Compound	Space group	Case	Theory	Remark	Result	expt.
BrCdSbSr	R3̄m, #166	neutral Hᵢ defect, 32-atom host supercell	optB88-vdW	-	M_tot per cell 0.916 μB; highest spin magnetic moment among all atomic sites 0.242 μB	-
bismuth(III) bromide	P2₁/c, #14	2D form, 2L	PBE0@PBE	-	ionization potential (IP) 8.02 eV	-
Ag₂Ga₅Mg	Pbam, #55	neutral Vac_Mg defect, 32-atom cell, chemical potentials of the pure elements	MACE-MPA-0 (machine-learned potential)	-	E_form 0.55 eV	-
IrSrTi	P4/nmm, #129	Mo_Ti defect, 1 out of 8	DFT (PBEsol)	-	substitution energy 1.42 eV	-
Hg₂In₃Li₃S₂Se₆	P1, #1	-	DFT (r2SCAN)	-	bulk modulus 39 GPa	-
chromium(V) fluoride	Pbcm, #57	O_F defect (site 3 of 4), 1 out of 20	B1WC	-	calculated ε(lowest unoccupied) − ε(highest occupied) 2.337 eV; M_tot per cell 3 μB; highest spin magnetic moment among all atomic sites 0.984 μB	-
strontium acetylide	C2/m, #12	-	hybrid DFT (HSE06)	-	unit cell dimension a 7.629 Å; b-axis lattice constant 4.099 Å; c-axis lattice parameter 7.811 Å; density 3.187 g cm⁻³; mean distance to the closest neighbouring atom 1.751 Å; average distance from Sr to its 9 nearest neighbors 2.906 Å	SrC2 (I4/mmm): density = 3.19 g/cm³ (pycnometry)
Co₁₂Nb₂P₇	P6̄, #174	-	hybrid DFT (HSE06)	-	electronic density of states near the Fermi level (within about 0.4 eV) 0.220 states/eV per atom; spin polarization near the Fermi level 22.53 %; highest spin magnetic moment among all atomic sites 1.607 μB	-
potassium tetrafluoroargentate	I4/mcm, #140	O_F defect, 3.12% O doping	DFT (r2SCAN)	-	M_tot per cell 1 μB; highest spin magnetic moment among all atomic sites 0.866 μB	-
Co₂Hf₂In	P4/mbm, #127	-	DFT (PBEsol)	without LO-TO splitting	highest Γ-point phonon frequency 231 cm-1	-
C₁₄N₂H₆SeS	P1, #1	-	PET-OMat-S+D3(BJ) (machine-learned potential)	-	G_H 18.11 GPa; Young's modulus (Voigt–Reuss–Hill average) 46.34 GPa; Γ-point frequency of the computational cell's topmost phonon branch 3131 cm-1; C₇NH₃S–C₇NH₃Se mixing energy (P1 endmembers as reference) 0.348 meV per atom; isotropic Poisson ratio (VRH) 0.279	-
Y8Ge3PS4	R-3m	neutral S vacancy (site 1 of 2), 32-atom cell, from the pure elements	r2SCAN+SOC	-	E_form 5.17 eV	-
Sc2Zr2O7	C2/m	-	optB88-vdW	doubtful	hole effective mass (harmonic mean over directions) 2.529 m_0	-
GeSi₅Sn₄	I4̄m2, #119	B_Si defect (site 3 of 3), 1 out of 15	r2SCAN+D3(BJ)-ATM	-	substitution energy 1.23 eV	-
AsITe	C2/m, #12	neutral Liᵢ defect, 36-atom host supercell	HSE06+D3(BJ)	-	calculated widest DOS gap near the Fermi level E_F 0.886 eV; calculated ε(lowest unoccupied) − ε(highest occupied) 0.000 eV	-
Mo₂NbSe₈Ta	Cm, #8	-	r2SCAN+D3(BJ)	-	density 7.151 g cm⁻³; mean distance to the closest neighbouring atom 2.548 Å; unit cell dimension a 26.31 Å; b-axis lattice constant 3.386 Å; c-axis lattice parameter 5.866 Å; angle β between the conventional lattice vectors a and c 102.7 deg	-